compound; space group; case; functional; remark; result
(001)-oriented Pt₇Ag₄ surface; C2/m, no. 12; d_slab = 6.7 Å; r²SCAN; -; "mean distance to the nearest neighbour 2.671 Å; distance between the film's outermost nuclei 5.851 Å; shortest distance between two atoms 2.626 Å"
(110)-oriented NbW₃ surface; Fm3̄m, no. 225; d_slab = 9.0 Å; r²SCAN; -; "mean distance to the nearest neighbour 2.692 Å; distance between the film's outermost nuclei 6.868 Å; shortest distance between two atoms 2.665 Å"
Ti5Mo; P-1; (001) surface, 13.2 Å film; r²SCAN; -; "mean distance to the nearest neighbour 2.606 Å; distance between the film's outermost nuclei 10.85 Å; shortest distance between two atoms 2.530 Å"
(010)-oriented Ga₂AlBAs₄ surface; Cm, no. 8; d_slab = 3.8 Å; HSE06; -; "mean distance to the nearest neighbour 2.204 Å; distance between the film's outermost nuclei 3.063 Å; shortest distance between two atoms 1.981 Å"
(101)-oriented Rh₅Ni₄ surface; I4/mmm, no. 139; d_slab = 6.6 Å; r²SCAN; -; "mean distance to the nearest neighbour 2.470 Å; distance between the film's outermost nuclei 5.188 Å; shortest distance between two atoms 2.453 Å"
(100)-oriented Au₃AgIn₅ surface; I4̄m2, no. 119; d_slab = 9.2 Å; r²SCAN; -; "mean distance to the nearest neighbour 2.782 Å; distance between the film's outermost nuclei 7.793 Å; shortest distance between two atoms 2.722 Å"
(100)-oriented NbMo surface; P4/nmm, no. 129; d_slab = 9.0 Å; r²SCAN; -; "mean distance to the nearest neighbour 2.680 Å; distance between the film's outermost nuclei 6.837 Å; shortest distance between two atoms 2.650 Å"
CrCo₃; -; (0001) thin film, about 8 Å thick, with nickel in place of the outermost cobalt; PBEsol; doubtful; "mean distance to the nearest neighbour 2.391 Å; height between the outermost atoms 5.896 Å; distance from a replaced site to the nearest atom of the rest of the film 2.408 Å"
(110)-oriented TaPd surface; P4/mmm, no. 123; d_slab = 11.8 Å; r²SCAN; -; "mean distance to the nearest neighbour 2.752 Å; distance between the film's outermost nuclei 9.757 Å; shortest distance between two atoms 2.722 Å"
Li6NCl3; P-3m1; (11-20) surface, 7.2 Å film; HSE06; -; "mean distance to the nearest neighbour 2.132 Å; distance between the film's outermost nuclei 5.698 Å; shortest distance between two atoms 1.857 Å"
(100)-oriented TaAsTe surface; Immm, no. 71; d_slab = 5.4 Å; r²SCAN; -; "mean distance to the nearest neighbour 2.627 Å; distance between the film's outermost nuclei 4.361 Å; shortest distance between two atoms 2.345 Å"
(112̄0)-oriented Al₅P₃AsSb surface; R3m, no. 160; d_slab = 4.0 Å; HSE06; -; "mean distance to the nearest neighbour 2.342 Å; distance between the film's outermost nuclei 3.102 Å; shortest distance between two atoms 2.281 Å"